We ran r2SCAN+rVV10 on rhombohedral Na2PbCl6 (sodium lead chloride) (space group R-3, #148) and found that its EFG V_zz (Na) is 0.24 ×10²¹ V/m², its EFG asymmetry parameter η at the Na site is 0.00, its magnitude of the Na quadrupole coupling constant is 0.603 MHz, its Na NQR frequency ν_NQR (highest line) is 0.302 MHz, its EFG V_zz (Pb) is 2.73 ×10²¹ V/m² and its EFG asymmetry parameter η at the Pb site is 0.00. When monoclinic intermetallic Sr2Zn3Al (space group Cm, #8) is calculated with r2SCAN meta-GGA, the EFG V_zz (Al) is 0.88 ×10²¹ V/m², the EFG asymmetry parameter η at the Al site is 0.18, the magnitude of the Al quadrupole coupling constant is 3.14 MHz and the Al NQR frequency ν_NQR (highest line) is 0.935 MHz.